With r²SCAN+rVV10, we obtain for I-adsorbed Al(110) (θ = 6.7 I/nm², initially adsorbate-free surface) (0.90 nm² supercell) a no. of broken back bonds (whole cell) of 0.0.
Calculations on reconstructed fluorinated β-Ga2O3(010) with terminal and bridging F after adsorption of 4.4 HF/nm² (1.37 nm² supercell) with r²SCAN+rVV10 (remark: a rebuilt layer, which a real surface needn't reach) yield a no. of broken back bonds (whole cell) of 12.